Simulation summary

Ta2WAu (001) (P4/nmm), slab: large / RPBE / ΔE_COOH* (RPBE) 0.09 eV / ΔE_HCOO* (RPBE) -0.33 eV / E_ads(COOH) − E_ads(HCOO) (RPBE) 0.43 eV